r²SCAN gives ScHfAs (space group Pmm2) (remark: doubtful) a formation energy referenced to the P4/nmm phases of Sc2As and Hf2As of 49.23 meV atom⁻¹.